## TlNbO<sub>3</sub> (thallium niobate) (P4mm)
HSE results
computed VBM–CBM gap: 2.6 eV

## ZrY<sub>4</sub>N<sub>4</sub>F<sub>2</sub> (P-3m1)
r2SCAN+rVV10 results
computed VBM–CBM gap: 0.0 eV